Simulation summary

- orthorhombic Ge3Se4 in P212121, orthorhombic, start: HSE06: G0W0@HSE06 smallest direct quasiparticle gap from G0W0 on top of HSE06 1.43 eV, E_g^dir − E_g (HSE06+G0W0) 0.14 eV
- cubic Al (aluminium) in Fm-3m, cubic, (3 1 1) surface: r2SCAN work function Φ 4.26 eV [measured: Al (α-Al, fcc, Fm-3m): work function 4.28 eV]